DFT results

According to r2SCAN+rVV10, C19H13BrO [P-1] has a modulus of the bromine nuclear quadrupole coupling e²Qq/h of 546 MHz and a position of the highest-frequency peak in the bromine NQR spectrum of 274 MHz.
At the r2SCAN+U level, monoclinic Ni(VO)2(PO4)2 [P2_1/c] shows a modulus of the vanadium nuclear quadrupole coupling e²Qq/h of 9.52 MHz, a position of the highest-frequency peak in the vanadium NQR spectrum of 2.03 MHz, a Vzz(P) of -1.47 ×10²¹ V/m² and a η of the EFG at P of 0.96.
At the r2SCAN+U level, PdCrTaO6 [P42nm] shows a modulus of the tantalum nuclear quadrupole coupling e²Qq/h of 1123 MHz and a position of the highest-frequency peak in the tantalum NQR spectrum of 231 MHz.
According to r2SCAN+rVV10, triclinic C12H8Cl3NO2S [P-1] has a modulus of the sulfur nuclear quadrupole coupling e²Qq/h of 8.51 MHz and a position of the highest-frequency peak in the sulfur NQR spectrum of 4.29 MHz.
According to r2SCAN+U+rVV10, CsCo2SbBr8 [R-3] has a modulus of the cobalt nuclear quadrupole coupling e²Qq/h of 9.79 MHz, a position of the highest-frequency peak in the cobalt NQR spectrum of 2.10 MHz, a Vzz(Sb) of -0.24 ×10²¹ V/m², a η of the EFG at Sb of 0.00, a modulus of the antimony nuclear quadrupole coupling e²Qq/h of 3.15 MHz and a position of the highest-frequency peak in the antimony NQR spectrum of 0.945 MHz.
According to r2SCAN+rVV10, orthorhombic CsSr2Cl5 [Immm] has a modulus of the strontium nuclear quadrupole coupling e²Qq/h of 17.6 MHz and a position of the highest-frequency peak in the strontium NQR spectrum of 2.93 MHz.
According to r2SCAN+U, orthorhombic CaMg14TiO16 [Pmmm] has a modulus of the titanium nuclear quadrupole coupling e²Qq/h of 26.9 MHz and a position of the highest-frequency peak in the titanium NQR spectrum of 5.32 MHz.
According to r2SCAN+rVV10, tetragonal KSb4F13 [I4/m] has a modulus of the antimony nuclear quadrupole coupling e²Qq/h of 488 MHz and a position of the highest-frequency peak in the antimony NQR spectrum of 146 MHz.
At the r2SCAN+U+rVV10 level, trigonal TlCaMnCl6 [P-3] shows a modulus of the manganese nuclear quadrupole coupling e²Qq/h of 18.4 MHz and a position of the highest-frequency peak in the manganese NQR spectrum of 5.51 MHz.
At the DFT (r2SCAN) level, monoclinic Cs2KMn(CN)6 [P2_1/c] shows a modulus of the potassium nuclear quadrupole coupling e²Qq/h of 0.861 MHz, a position of the highest-frequency peak in the potassium NQR spectrum of 0.483 MHz, a Vzz(Mn) of 11.7 ×10²¹ V/m², a η of the EFG at Mn of 0.32, a modulus of the manganese nuclear quadrupole coupling e²Qq/h of 93.2 MHz and a position of the highest-frequency peak in the manganese NQR spectrum of 27.4 MHz.
According to r2SCAN+U, tetragonal Ac2ZnCrO6 [P4/mmm] has a modulus of the chromium nuclear quadrupole coupling e²Qq/h of 15.8 MHz, a position of the highest-frequency peak in the chromium NQR spectrum of 7.90 MHz, a Vzz(Ac) of 7.93 ×10²¹ V/m² and a η of the EFG at Ac of 0.47.
According to DFT (r2SCAN), NaInF3 [C2/m] has a modulus of the indium nuclear quadrupole coupling e²Qq/h of 425 MHz and a position of the highest-frequency peak in the indium NQR spectrum of 70.0 MHz.
At the DFT (r2SCAN) level, MgCoZn2 [I4/mmm] shows a modulus of the cobalt nuclear quadrupole coupling e²Qq/h of 47.2 MHz, a position of the highest-frequency peak in the cobalt NQR spectrum of 10.1 MHz, a Vzz(Zn) of -3.21 ×10²¹ V/m², a η of the EFG at Zn of 0.00, a modulus of the zinc nuclear quadrupole coupling e²Qq/h of 9.48 MHz and a position of the highest-frequency peak in the zinc NQR spectrum of 2.84 MHz.
According to DFT (r2SCAN), SrNi2In [R3m] has a modulus of the indium nuclear quadrupole coupling e²Qq/h of 125 MHz and a position of the highest-frequency peak in the indium NQR spectrum of 20.9 MHz.
At the r2SCAN+rVV10 level, trigonal KNaOsCl6 [P312] shows a modulus of the sodium nuclear quadrupole coupling e²Qq/h of 1.09 MHz, a position of the highest-frequency peak in the sodium NQR spectrum of 0.550 MHz, a Vzz(Cl) of 18.4 ×10²¹ V/m², a η of the EFG at Cl of 0.26, a modulus of the chlorine nuclear quadrupole coupling e²Qq/h of 36.3 MHz and a position of the highest-frequency peak in the chlorine NQR spectrum of 18.4 MHz.
According to DFT (r2SCAN), trigonal BaMgMo2O8 [P-3m1] has a modulus of the magnesium nuclear quadrupole coupling e²Qq/h of 2.21 MHz, a position of the highest-frequency peak in the magnesium NQR spectrum of 0.662 MHz, a Vzz(Mo) of 6.27 ×10²¹ V/m², a η of the EFG at Mo of 0.00, a modulus of the molybdenum nuclear quadrupole coupling e²Qq/h of 3.33 MHz and a position of the highest-frequency peak in the molybdenum NQR spectrum of 1.00 MHz.